Simulation summary

According to DFT-HSE06, Mg3Y3RhSi2 (P-62m) (remark: doubtful: it includes the strain energy of another functional's geometry) has a ΔE_f of -0.74 eV atom⁻¹.

According to PBEsol+DMFT, Cu4MnSe4 (I-42m) has a maximum PM-phase persistent d-shell moment of 3.779 μB and a maximum instantaneous local moment of a d shell of 3.915 μB.

According to rVV10, Ti2WMoS2Se6 (Pmm2, #25) (ε_biax = +2% in the (010) plane) has an average DOS within approximately ±0.4 eV of the Fermi level of 0.605 states/eV per atom, an energy relative to the unstrained structure of 8.897 meV/atom and an average in-plane stress (tensile positive) of 3.257 GPa.

At the rVV10 level, NaVOBr3Cl (P1) shows a Debye temperature from elastic constants of 200.5 K.